First-principles data

In3K2Mg5 (I4/mmm) was studied in DFT-r2SCAN, where its theoretical E_gap equals 0.00 eV.